Simulation summary

Neutral interstitial I (Iᵢ) in TlCaTeI (R3m, No. 160) (supercell of 28 atoms) was studied in LDA (remark: doubtful), where its net spin magnetic moment per cell equals 0.176 μ_B and its largest on-site spin moment equals 0.031 μ_B.